DFT results

formula & symmetry & system & theory & remark & result \\
\hline
interstitial oxygen in amorphous In2O3 & - & mean over sites & HSE06 (relaxed in HSE06) & a learned potential made the glass; not checked against measurements, and a related check on crystals missed & (0/-) thermodynamic transition level below the conduction band edge 0.28 eV; (-/2-) thermodynamic transition level below the conduction band edge 0.98 eV; (-/2-) thermodynamic transition level above the valence band edge 1.08 eV \\
H/Ge(100)-(2×1) at 1 ML coverage (one H on each dimerized Ge) & - & band of the rock of CH3 bonded to C (mixed with the skeletal bend at N bonded to two C and Hf; skeletal bend at Hf bonded to Ge and three N; the 3rd highest in wavenumber of 3 such; 2 modes per cell) at the reacting site after the step Ge-H* + Hf(NEtMe)4 → Ge-Hf(NEtMe)3* + HNEtMe, 1.3 nm² cell & r2SCAN+rVV10 & not checked against measurements; the product may have lower forms & infrared intensity I_⊥ (per cell, field perpendicular to the surface plane) 1.3 km/mol \\
α-cristobalite SiO2(101) with a single-silanol density of 4.9 nm⁻² & - & band of the C-H stretch of CH bonded to two C and O (3 modes per cell) at the reacting site after the step O-H* + Hf(OiPr)4 → O-Hf(OiPr)3* + iPrOH, 1.6 nm² cell & PBEsol & such values missed their lab check in r2SCAN+rVV10; another conformer than in r2SCAN+rVV10; the product may have lower forms & intensity-weighted band center in the harmonic approximation 2895 cm⁻¹ \\
CHCCCHCCO* on Ir(100) & - & - & rev-vdW-DF2 & this method missed its lab check & ΔE_form with CH4, H2O and H2 gases as the energy reference 6.28 eV \\
acac loss from adsorbed Ru(acac)2(CO)2, giving Ru(acac)(CO)2* and acac*, over Ru(0001) at a precoverage of 15.7 Zn atoms per nm² & - & 1.59 nm² cell, acac: acetylacetonate & harmonic transition-state theory on r2SCAN+rVV10//rev-vdW-DF2 & the same calculation in rev-vdW-DF2 missed its lab check on clean surfaces' barriers; DFT didn't follow the whole path; may be too fast, as any rise to the separated fragments isn't counted & base-10 logarithm of the forward reaction rate constant in s⁻¹ at 200 °C 3.5; base-10 logarithm of the forward reaction rate constant in s⁻¹ at 300 °C 5.1; base-10 logarithm of the forward reaction rate constant in s⁻¹ at 400 °C 6.2; log10 of the reactive sticking probability at 300 °C -8.0 \\
a-GaZnO (Ga:Zn = 5:1) & - & O atom (bonded to 3 Ga; 2.90 Å from the defect) at interstitial H (charge +1; as a hydroxyl; nearest metals Ga at 2.4 Å, Ga at 2.5 Å, Ga at 2.7 Å, Ga at 3.1 Å and Ga at 3.4 Å) & LAK on r2SCAN geometries & such values missed their lab check; a learned potential made the glass; includes a lasting rearrangement of the glass & nuclear quadrupole coupling constant C_Q of ¹⁷O 4.98 MHz \\
3C-SiC & F-43m & vacancy of C, net spin 0 μB at charge +2 and 1 μB at charge +1 & HSE06 & such barriers missed their lab check, and real ones can be far lower & classical hole capture barrier at charge +1 from the configuration coordinate diagram 0.53 eV \\
Si(110) covered with hydrogen except at the reacting site & - & band of the Si-H stretch of SiH bonded to three Si (2 modes per cell) beside the reacting site before the step Ge2H6(g) → GeH3* + GeH3* (at two bonded surface atoms (bare Ge and bare Ge)), 1.3 nm² cell & r2SCAN+rVV10 & - & average length of the stretching bonds 1.496 Å; Cartesian harmonic force constant k coupling the two atoms along their bond 15.7 eV/Å² \\
GaF3(01-12) at its fivefold site & - & ligand transfer F* + Al(C2H5)3 → C2H5* + AlF(C2H5)2, which hands C2H5 to a top Ga atom (originally bonded to 5 F), 2.01 nm² cell & transition-state theory on ωB97M-V//r2SCAN+rVV10 & r2SCAN+rVV10 missed its lab check on barriers; a lower path may exist; the products lie above the transition state & log10 of the unimolecular rate constant in s⁻¹ at 150 °C, adsorbed state to transition state 6.6; log10 of the unimolecular rate constant in s⁻¹ at 250 °C, adsorbed state to transition state 7.8; log10 of the unimolecular rate constant in s⁻¹ at 350 °C, adsorbed state to transition state 8.5 \\
alpha-Al2O3 & - & Mg-on-Al substitution complexed with a Mg-on-Al substitution, charge 0, spin 1, about Ci symmetry, nucleus: O with 3 Al at 1.82 to 1.94 Å and 1 Mg at 1.94 Å, 2.86 Å from the atom with the most spin, mean of 2 alike & HSE06 & - & p-orbital spin population in the atom's PAW sphere 0.028 electrons \\
In-Ga-Zn oxide (amorphous, 2:1:1 metal atomic ratio) & - & O atom (bonded to 2 In and 1 Ga; 3.97 Å from the defect) at an O vacancy holding two H (charge 0; as two H on metals; the missing O was bonded to 3 In; nearest metals In at 1.9 Å, In at 2.1 Å, In at 2.3 Å, In at 3.1 Å and Ga at 3.4 Å) & r2SCAN & not checked against measurements; a learned potential made the glass; with the core hole its sign may differ & initial-state O 1s core-level binding energy shift relative to the O average in the defect-free film -0.47 eV; defect-induced initial-state shift in the O 1s binding energy of the same atom 0.06 eV \\
shorted capacitor of monoclinic (P21/c) ZrO2 (001) between Ni(001) electrodes & - & 8 cation planes thick, clamped to the polar phase's lattice, twofold axis a along the polar phase's long axis, fcc Ni strained to fit the film, abrupt single-domain model & PBEsol with a finer k-mesh on r2SCAN+rVV10 geometries & the same calculation in HSE06 missed its lab check & two-interface average electron barrier Φ_e 0.95 eV; p-type SBH (average of both contacts) 2.70 eV \\
cubic Rh & No. 225 & randomly distributed substitutional Pd on Rh sites, 5.8 per 100 lattice sites & r2SCAN on PBEsol geometries & - & density of states at the Fermi level 1.2 states/(eV atom) \\
uncovered (0001) face of cobalt & - & Cl atom (in Cl3OW; bonded to W, and to 2 Co of the surface) of reacted WOCl4 (split into Cl3OW (on Co) and Cl (on Co)), coverage 1.19 per nm² & r2SCAN+rVV10 & other products may be lower & Cl-W bond distance 2.56 Å; distance from Cl to the nearest surface Co atom 2.38 Å; longest adsorbate–surface Cl–Co bond 2.48 Å; height z (z = 0 at the top heavy atom of the adsorbate-free surface) 2.2 Å \\
initially bare anatase TiO2(001), after adsorbing 3.1 HF per nm² & - & 1.28 nm² cell & r2SCAN+rVV10 & a rebuilt layer, which a real surface needn't reach; the starting surface has a lower form & mean net atomic charge (Bader) of added H with 1 O neighbours 0.65 e; mean H-O bond length for added H bonded to 1 O 0.974 Å \\
hafnon (HfSiO4) & - & F-on-O substitution complexed with a vacant O site, charge -2, spin 1/2, about Cs symmetry, nucleus: O with 1 Si at 1.75 Å and 2 Hf at 2.08 to 2.20 Å, 3.91 Å from the atom with the most spin, mean of 2 alike & r2SCAN on HSE06 geometries & - & spin-up minus spin-down electron count in the atom's Voronoi cell 0.016 electrons \\
interstitial H in amorphous In-Si-Zn oxide (In:Si:Zn = 3:1:2) & - & 145-atom sample no. 4 & HISS + transition-state theory with r2SCAN prefactors & a learned potential made the glass; the activation energy is too high, to judge by measurements on In-Ga-Zn oxides & diffusion activation energy of the defect (charge state +1, 100–400 °C) 1.00 eV; log10 D_0 (cm²/s), q = +1, 100–400 °C -2.1 \\
BP (F-43m) with Sn replacing 1.56% of the B atoms (6.7×10²⁰ cm⁻³) & - & periodic array of neutral dopants, at the undoped r2SCAN lattice, no spin-orbit coupling & HSE06 on r2SCAN geometries & this method missed its lab check & computed energy gap change due to doping, between the band edges of host character -0.096 eV \\
MgO & Fm-3m & S migration by the interstitial mechanism, path: the lowest for long-range travel within one plane, charge +2 & PBEsol & a rival form or path lies close; not checked against measurements & migration volume ΔV_m = ∂E_m/∂P -1.9 Å³; strain derivative of the migration barrier for biaxial strain in the (001) plane (tensile positive), minimum over orientations -118 meV/%; strain derivative of the migration barrier for biaxial strain in the (001) plane (tensile positive), maximum over orientations 98 meV/%; lowest (signed) strain coefficient of the migration energy among orientations, under uniaxial tension along [110] -86 meV/%; maximum strain derivative of the migration barrier over orientations, uniaxial stress along [110] (tensile strain positive) 108 meV/% \\
monoclinic HfO2 & No. 14 & Si-on-Hf substitution complexed with a Si-on-Hf substitution, charge +1, spin 1/2, about C1 symmetry, nucleus: Si with 5 O at 1.70 to 1.89 Å, part of the defect, 1.75 Å from the atom with the most spin & DD-PBE0 on HSE06 geometries & - & spin-up minus spin-down electron count in the atom's Voronoi cell -0.006 electrons \\
pristine (010) facet of β-phase Ga2O3 & - & C atom (bonded to 2 H, O and C) of intact adsorbed EtOH, coverage 0.73 per nm² & HSE06 ΔSCF on r2SCAN+rVV10 geometries & not checked against measurements; the surface is metastable, as it has a lower form & shift in C 1s binding energy relative to C bonded to 2 H, O and C in gas-phase ethanol 0.32 eV \\
clean TiN(100) surface & - & ordered monolayer of the carboxylic acid C12H24O3 (R-COOH → RCOO* + ½ H2, R = 11-hydroxyundecyl), 3.74 molecules per nm², 1 per cell & rev-vdW-DF2 & this kind of calculation missed its lab check; such tilts were far too large & chain tilt angle from the surface normal 49 ° \\
wurtzite GaN & P63mc & Mg on Ga's site next to a vacancy of Ga, net spin 2 μB at charge -2 and 1 μB at charge -3 & r2SCAN + one-dimensional multiphonon theory with HSE06 coupling & the pair isn't bound at some charges; from an extrapolated curve; such values missed their lab check badly, and real capture can be far faster & σ_n(T = 300 K) for direct multiphonon capture of an electron at a defect of charge -2 2.1e-20 cm² \\
θ-TaN(0001), with a full layer of NH in the places of the next N & - & Ta atom (in Cl3Ta; bonded to 3 Cl, and to 3 N of the surface) of the adsorbed product of the step N-TaCl4* + H → N-TaCl3* + HCl (earlier: TaCl5 binds at N-H and loses Cl as HCl), coverage 1.12 per nm² & r2SCAN+rVV10 & an idealized termination; the program warned about the relaxation's electronic state; the product may have lower forms & smallest bonded Ta–Cl distance 2.39 Å; maximum bond distance r_max(Ta–Cl) 2.51 Å; distance from Ta to the nearest surface N atom 1.95 Å; longest adsorbate–surface Ta–N bond 2.13 Å; height z (z = 0 at the top heavy atom of the adsorbate-free surface) 1.3 Å \\